Computed values

r2SCAN+rVV10 predicts that Pca2₁ ZrO2 with 12.5% Tb on cation sites, compensated by vacancies on 3.12% of O sites (zero stress, one Zr28Tb4O62 SQS supercell, coherent switching path through the t-phase) (remark: not checked against measurements; a more distorted form of the stress-free polar phase is lower; the reversed state isn't stable) has a barrier to reach the tetragonal phase of 5.4 meV per formula unit.